[RPBE] (110) ordered NiGa0.25Al0.75 surface [Im-3m] (remark: on the NiAl side of (110), next to Al and Ni): RPBE dissociative adsorption energy of H2 (adjacent fragments) = -0.22 eV
[r2SCAN+rVV10] RbSn2As2 [C2/m]: heat of formation = -0.35 eV per atom
[HSE06 hybrid DFT] BiCuCl4 [I41/a]: theoretical band gap Eg = 2.68 eV
[r2SCAN meta-GGA] (131) C49 HfSi2 surface: γ_surf = 1.60 J m⁻²
[r2SCAN meta-GGA] (110) PdInSn surface [F-43m]: work function = 4.48 eV
[r2SCAN meta-GGA] TiW2Al [Fm-3m]: heat of formation = 0.23 eV per atom
[r2SCAN+rVV10] K2PbSnCl6 [P21/c]: cell volume per atom = 30.2 Å3/atom
[r2SCAN meta-GGA] Pb3SnO5 [Pmc21]: net magnetic moment μ = 0.00 μ_B/atom
[the study of adsorption in HSE06+D4 (starting from r2SCAN's structures)] Sm2YAu3Sb4 [Cc], (010) surface: ΔE_ads(CO) at the HSE06-D4 level = -0.78 eV
[HSE06 hybrid DFT] half-Heusler TiIrAs: heat of formation = -1.05 eV per atom
[r2SCAN meta-GGA] Ti7Si3N9 [P3m1]: heat of formation = -1.58 eV per atom
[r2SCAN+rVV10] Be3TeSe2 [P61]: net magnetic moment μ = 0.00 μ_B/atom